Task: estimate the GFN1-xTB (tight binding) result for Al<sub>5</sub>As<sub>2</sub>P<sub>2</sub>Sb (space group No. 160).
Answer: volume 22 Å³/atom

Task: estimate the r²SCAN result for Cs2AlBr5 (space group P4/mmm).
Answer: volume 39 Å³/atom

Q: What does ωB97X give for Ag<sub>3</sub>Cl<sub>6</sub>CuNa<sub>2</sub> (space group No. 5)?
A: The theoretical band gap is 7.4 eV.

Task: estimate the WC result for Ba2Sr2SSe3 (space group Pmmm).
Answer: hole mass (harmonic mean over directions) 0.439 m_e and highest zone-centre vibration of the computed cell 213.4 cm⁻¹

Task: estimate the LDA result for AgCuGaIr (space group No. 216).
Answer: density of states within about 0.2 eV of the Fermi level 0.358 states/eV per atom and mean Fermi velocity 7.535 10⁵ m/s

Q: What does r²SCAN give for Ru2Cu (space group P-6m2) (on the lattice of Ru2Rh)?
A: The lowest optical phonon at the zone centre (negative if imaginary) is 56.26 cm⁻¹.

Task: estimate the r²SCAN result for AsIn<sub>3</sub>PSb (space group No. 8).
Answer: lattice constant a 14.51 Å, lattice constant b 4.376 Å, lattice constant c 6.179 Å, density 5.353 g/cm³, mean distance to the nearest neighbour 2.622 Å and β of the conventional cell 115.2 °

Q: What does r²SCAN give for BiBr<sub>6</sub>Fr (space group No. 148) (remark: doubtful: two programs disagree under PBEsol)?
A: The density is 5.041 g/cm³.

Q: What does rev-vdW-DF2 give for PtRhScSn (space group No. 119)?
A: The formation energy is -0.8 eV/atom.

Task: estimate the HSE06+D3(BJ) result for Te<sub>4</sub>TiZr (space group No. 10) ([001] axis strained uniaxially by -1%).
Answer: energy relative to the unstrained cell 0.770 meV/atom and uniaxial stress, positive in tension -0.932 GPa

Task: estimate the r²SCAN result for CCoCuY<sub>2</sub> (space group No. 123).
Answer: formation energy -0.4 eV/atom

Q: What does r²SCAN+D3(BJ) give for Cs<sub>2</sub>I<sub>2</sub>KNaO (space group No. 71)?
A: The volume is 37 Å³/atom.

Task: estimate the PET-OMat-S (machine-learned potential) result for B<sub>2</sub>InMn<sub>2</sub> (space group No. 65).
Answer: shear modulus (Hill average) 64.03 GPa, Young's modulus (Hill average) 168.6 GPa, highest zone-centre vibration of the computed cell 882.3 cm⁻¹, Poisson's ratio (Hill average) 0.316, longitudinal speed of sound in a polycrystal 5.552 km/s and transverse speed of sound in a polycrystal 2.877 km/s

Q: What does TASK give for InAl3P2Sb2 (space group Cmm2)?
A: The theoretical smallest direct gap is 1.355 eV.

Q: What does SevenNet-l3i5 (machine-learned potential) give for Ba<sub>3</sub>O<sub>9</sub>Sc<sub>4</sub> (space group No. 166)?
A: The formation energy is -3.2 eV/atom.

Q: What does HISS+SOC give for PdPtB2 (space group I-4m2) (at 4.5 GPa)?
A: The theoretical band gap is 0.0 eV.

Q: What does GGA-PBEsol give for Zr4O (space group Pm-3m)?
A: The volume is 18 Å³/atom.

Task: estimate the HISS result for Al<sub>2</sub>PdV (space group No. 123).
Answer: volume 14 Å³/atom

Q: What does LDA give for BaSnHgO2Cl2 (space group Cm) (on the lattice of SnPbHgO2Cl2)?
A: The theoretical smallest direct gap is 2.391 eV.

Q: What does r²SCAN+rVV10 give for K2YRuO6 (space group Fm-3m)?
A: The density of states within about 0.2 eV of the Fermi level is 0.429 states/eV per atom.

Task: estimate the GGA-PBEsol result for GaHfInMgO<sub>6</sub> (space group No. 146).
Answer: theoretical band gap 2.9 eV

Q: What does optB88-vdW give for RuCuAl2 (space group Fm-3m)?
A: The density of states within about 0.2 eV of the Fermi level is 0.418 states/eV per atom and the mean Fermi velocity is 6.738 10⁵ m/s.

Q: What does HSE06 give for CuRh<sub>2</sub>Si (space group No. 225)?
A: The formation energy is -0.7 eV/atom.

Task: estimate the r²SCAN+D3(BJ) result for TaWS2Se2 (space group P3m1).
Answer: lowest optical phonon at the zone centre (negative if imaginary) 21.02 cm⁻¹